According to optB88-vdW, YHBrI (P6₃mc, No. 186) (remark: doubtful: it includes the strain energy of another functional's geometry) has an E_form of -1.70 eV/atom.
According to DFT (PBEsol), MnCo₃Ga₂ (010) (Cmmm, No. 65) (t_film = 5.9 Å) has an E_vac − EF of 4.84 eV.